Simulation summary

At the r2SCAN+U level, SrV3O8 [C2/m] shows a compression modulus of 60 GPa.